Simulation summary

wurtzite GaN in P63mc, Be on Ga's site next to P on N's site, charge +1, atom: Be with 3 N at 1.68 to 1.73 Å and 1 P at 2.14 Å, part of the defect
functional: r2SCAN ΔSCF
remark: such values missed their lab check, which had only other elements; functionals differ on Be's initial-state shifts
initial-state contribution to the Be 1s core-level shift relative to substitutional Be on the Ga site in charge state -1: 0.73 eV
final-state relaxation contribution to the Be 1s BE shift (reference: Be on the Ga sublattice at charge -1): -0.05 eV